Compound & Case & Functional & Remark & Quadrupole coupling C_Q of ⁷¹Ga [MHz] & Field-gradient asymmetry η \\
\hline
amorphous In-Ga mixed oxide with a molar In-to-Ga ratio of 1:2 & Ga atom (neighbours O at 1.83, 1.89 and 1.90 Å; H at 1.57 Å; nearest metal Ga at 3.12 Å; 1.57 Å from the defect) at interstitial H (charge -1; as H on metal; nearest metals Ga at 1.6 Å, Ga at 2.2 Å, Ga at 2.6 Å, In at 2.8 Å and Ga at 3.1 Å) & r2SCAN & such values missed their lab check; a learned potential made the glass; usually not the lowest form at this charge & 18.6 & 0.12 \\